Simulation summary

Task: estimate the r²SCAN result for HCoO2 in Cmcm.
Answer: ΔH$_f$ -1.22 eV per atom

Q: What does GGA-PBEsol give for W$_2$BSi in P$\bar{6}$m2, #187?
A: The ΔH$_f$ is -0.10 eV per atom.

Task: estimate the MACE-MPA-0 (machine-learned potential) result for MoSi$_4$C$_5$ in P3m1, #156.
Answer: ΔH$_f$ -0.11 eV per atom

Task: estimate the GGA-PBEsol result for MgAg$_6$Cl$_8$ in Fm$\bar{3}$m, #225.
Answer: ΔH$_f$ -0.72 eV per atom

Task: estimate the MACE-MPA-0 (machine-learned potential) result for Ga$_3$ScO$_6$ in Cm, #8.
Answer: ΔH$_f$ -2.35 eV per atom

Task: estimate the vdW-DF-cx result for Pd$_6$Si$_2$Ge in P$\bar{6}$, #174 (remark: doubtful: it includes the strain energy of another functional's geometry).
Answer: ΔH$_f$ -0.65 eV per atom

Q: What does MACE-MPA-0 (machine-learned potential) give for SnCu5O6 in P3m1?
A: The ΔH$_f$ is -0.66 eV per atom.

Q: What does GGA-PBE give for SrNi2Sn2 in P4/nmm?
A: The ΔH$_f$ is -0.40 eV per atom.